{"compound": "HfZr2CN2", "space_group": "#164", "method": "r2SCAN meta-GGA", "a [Å]": 3.261, "c-axis lattice parameter [Å]": 7.985}
{"compound": "MgCd4HgSeS5", "space_group": "Cm", "method": "DFT (PBEsol)", "enthalpy of formation [eV atom⁻¹]": -0.66}